DFT results

crystal	space group	case	functional	remark	result
monoclinic O2Zr	-	native oxygen interstitial (O_i), total magnetic moment 1 μB for q = +1 and 0 μB for q = 0	DD-r2SCAN	one charge is never the lowest (negative U); one vibration describes it poorly; from an extrapolated curve; such values missed their lab check	Huang Rhys factor (charge +1, from the geometry of charge 0) 45
2H-AlN	-	hydrogen–zinc complex (H_i–Zn_Al), total magnetization (μB): 0 for q = 0, 1 for q = -1, metastable minimum for q = 0	DD-r2SCAN	one charge is never the lowest (negative U); one vibration describes it poorly; from an extrapolated curve; such values missed their lab check	Huang Rhys factor (charge -1, from the geometry of charge 0) 89
α-Al2O3	R-3c	As on O's site, net spin 0 μB at charge +1 and 1 μB at charge 0	DD-r2SCAN	a lower electronic state was found; one vibration describes it poorly; such values missed their lab check	Huang Rhys factor (charge +1, from the geometry of charge 0) 48; effective phonon energy (charge +1, along the +1/0 configuration coordinate) 32 meV; Huang Rhys factor (charge 0, from the geometry of charge +1) 90; effective phonon energy (charge 0, along the +1/0 configuration coordinate) 27 meV; emission width at 0 K (electron capture at charge +1) 0.68 eV; emission width at 0 K (hole capture at charge 0) 0.50 eV
wurtzite BeO	P63mc	vacancy of O, net spin 0 μB at charge -2 and 1 μB at charge -3	hybrid DFT (HSE06)	a lower electronic state was found; one charge is never the lowest (negative U); one vibration describes it poorly; such values missed their lab check	Huang Rhys factor (charge -2, from the geometry of charge -3) 27; effective phonon energy (charge -2, along the -2/-3 configuration coordinate) 77 meV; Huang Rhys factor (charge -3, from the geometry of charge -2) 22; effective phonon energy (charge -3, along the -2/-3 configuration coordinate) 52 meV; emission width at 0 K (hole capture at charge -3) 0.71 eV
monoclinic HfO2	-	hydrogen–silicon complex (H_i–Si_Hf), total magnetic moment 1 μB for q = 0 and 0 μB for q = -1	DD-r2SCAN	one charge is never the lowest (negative U); one vibration describes it poorly; such values missed their lab check	Huang Rhys factor (charge 0, from the geometry of charge -1) 18; effective phonon energy (charge 0, along the 0/-1 configuration coordinate) 140 meV; Huang Rhys factor (charge -1, from the geometry of charge 0) 48; effective phonon energy (charge -1, along the 0/-1 configuration coordinate) 59 meV; emission width at 0 K (electron capture at charge 0) 0.59 eV
α-quartz O2Si	-	zirconium–zirconium complex (Zr_Si–Zr_Si), total magnetic moment 1 μB for q = +1 and 0 μB for q = 0	hybrid DFT (HSE06)	it has rearranged away from the named sites; the pair isn't bound at some charges; one vibration describes it poorly; from an extrapolated curve; such values missed their lab check	Huang Rhys factor (charge +1, from the geometry of charge 0) 71
hexagonal GaN	-	fluorine–vacancy complex (F_i–V_Ga), total magnetic moment 0 μB for q = -2 and 1 μB for q = -3	DFT (r2SCAN)	a lower electronic state was found; one charge is never the lowest (negative U); one vibration describes it poorly; such values missed their lab check	Huang Rhys factor (charge -2, from the geometry of charge -3) 55; effective phonon energy (charge -2, along the -2/-3 configuration coordinate) 26 meV; effective phonon energy (charge -3, along the -2/-3 configuration coordinate) 31 meV
cubic Sc2O3	Ia-3	interstitial H, net spin 0 μB at charge +1 and 1 μB at charge 0	DFT (r2SCAN)	one charge is never the lowest (negative U); one vibration describes it poorly; such values missed their lab check	Huang Rhys factor (charge +1, from the geometry of charge 0) 47; effective phonon energy (charge +1, along the +1/0 configuration coordinate) 95 meV; effective phonon energy (charge 0, along the +1/0 configuration coordinate) 68 meV
zincblende GaP	-	phosphorus monovacancy (V_P), total magnetic moment 1 μB for q = 0 and 0 μB for q = -1	DD-r2SCAN	one charge is never the lowest (negative U); one vibration describes it poorly; such values missed their lab check	Huang Rhys factor (charge 0, from the geometry of charge -1) 52; effective phonon energy (charge 0, along the 0/-1 configuration coordinate) 10 meV; Huang Rhys factor (charge -1, from the geometry of charge 0) 51; effective phonon energy (charge -1, along the 0/-1 configuration coordinate) 16 meV; emission width at 0 K (electron capture at charge 0) 0.15 eV; emission width at 0 K (hole capture at charge -1) 0.14 eV
α-quartz GeO2	-	germanium monovacancy (V_Ge), total magnetization (μB): 0 for q = 0, 1 for q = -1, metastable minimum for q = 0	hybrid DFT (HSE06)	a lower electronic state was found; it has rearranged away from the named sites; one charge is never the lowest (negative U); one vibration describes it poorly; from an extrapolated curve; such values missed their lab check	Huang Rhys factor (charge -1, from the geometry of charge 0) 76
zincblende AsGa	-	vacancy–tin complex (V_As–Sn_Ga), total magnetization (μB): 1 for q = +1, 0 for q = 0, metastable minimum for q = +1	HISS	one charge is never the lowest (negative U); one vibration describes it poorly; such values missed their lab check	Huang Rhys factor (charge +1, from the geometry of charge 0) 59; effective phonon energy (charge +1, along the +1/0 configuration coordinate) 10 meV; Huang Rhys factor (charge 0, from the geometry of charge +1) 45; effective phonon energy (charge 0, along the +1/0 configuration coordinate) 14 meV; emission width at 0 K (electron capture at charge +1) 0.09 eV; emission width at 0 K (hole capture at charge 0) 0.11 eV
cubic Y2O3	Ia-3	vacancy of Y, on the Y site with 6 O neighbours at a mean 2.28 Å, net spin 0 μB at charge -1 and 1 μB at charge -2, in a metastable form at charge -2	HISS	one charge is never the lowest (negative U); a lower electronic state was found; one vibration describes it poorly; such values missed their lab check	Huang Rhys factor (charge -1, from the geometry of charge -2) 30; effective phonon energy (charge -1, along the -1/-2 configuration coordinate) 118 meV; effective phonon energy (charge -2, along the -1/-2 configuration coordinate) 42 meV